First-principles data

Formula, Space group, System, Theory, Remark, CBM effective mass [mₑ]
LiO3Cl, P21/m, -, GGA-PBEsol, doubtful, 3.45
ordered W₀.₅Mo₀.₅Te₂, "P-6m2, No. 187", ε_biax = +1% in the (0001) plane, optB88-vdW, -, 0.83
NaMnH₃, "Pm-3m, No. 221", -, GGA-PBEsol, not the ground state; doubtful: the gap is so narrow that the bands may be inverted, 1.79
Na₂Ba₆BiSbO₁₂, "R-3, No. 148", -, GGA-PBE, -, 0.73
In₃Al₃PAs₅, "P3m1, No. 156", -, PBE+D3, -, 0.06
LaPbAlTiO₆, "P4₂/mmc, No. 131", ε_biax = -2% in the (001) plane, r²SCAN, doubtful, 1.41
LiSbCr₄O₈, "Imm2, No. 44", -, GGA-PBE, -, 0.86
CuSbOS, "R3m, No. 160", -, r²SCAN, -, 0.60
SrPbTi₂O₆, "P4/mmm, No. 123", P = 12 GPa, r²SCAN, doubtful, 0.64
ScTlS₂, "P6₃/mmc, No. 194", ε_biax = +2.4% in the (10-10) plane, GGA-PBE, doubtful, 1.39
Bi₃SbTe₆, -, sheet, PBE+D3(BJ), -, 0.09
ordered Ga₀.₆₂₅Al₀.₃₇₅N, "Cm, No. 8", -2% strain applied along the [001] axis, GGA-PBEsol, -, 0.23
PbTiBr₆, "P312, No. 149", -, r²SCAN+D3(BJ), doubtful, 3.69
ScCu₂GaO₄, "P-31m, No. 162", -, LDA, -, 0.60
Ba₃ZrHf₂O₉, "P4/mmm, No. 123", +3% strain applied along the [001] axis, revPBE, -, 0.49
MgZn4S5, R3m, +2% biaxial strain in the (0001) plane, LDA, -, 0.17